We ran DFT-r2SCAN on GaMnCrMo in F-43m and found that its unscreened plasma energy of free electrons is 3.70 eV, its lowest plasmon is 15.82 eV, its sunlight absorbed by an opaque piece is 47 %, its daylight through a 10 nm film is 19 % and its mean interband ε2 from 800 to 2500 nm is 23.

We ran DFT-r2SCAN on GaZnPtIr in F-43m and found that its unscreened plasma energy of free electrons is 5.75 eV, its lowest plasmon is 19.79 eV, its plasmonic quality −ε1/ε2 at 633 nm is 0.05, its sunlight absorbed by an opaque piece is 42 %, its daylight through a 10 nm film is 29 % and its mean interband ε2 from 800 to 2500 nm is 24.